Computed values

compound; symmetry; case; method; remark; relative energy E_rel (FM-initialized state taken as zero) [meV per Ni atom]
Pt5Ni3; P4/mmm; ferromagnetic (110) planes stacked antiferromagnetically; vdW-DF2; doubtful: it includes the strain energy of another functional's geometry; 58.41